First-principles data

Formula; Case; Method; Slab HOMO energy vs. vacuum before the reaction step [eV]; E_LUMO − E_vac of the slab before reaction [eV]; Highest occupied energy level of the slab relative to vacuum after the reaction step and removal of any gaseous product [eV]; E_LUMO − E_vac of the slab (after the step, any gaseous product desorbed) [eV]
hydroxylated (101) face of α-cristobalite (SiO2) bearing 4.9 Q³ silanols per nm²; "etch step (*CH2)2(*O)SiF + HF(g) + H2O(g) → (*CH2)2SiF2 + *OH + H2O(g) (HF breaking the Si-O back bond, with H2O as the proton's relay; CH2 in place of two of the site's O neighbours), A_cell = 1.63 nm²"; r²SCAN+rVV10; -7.67; -1.38; -7.82; -1.48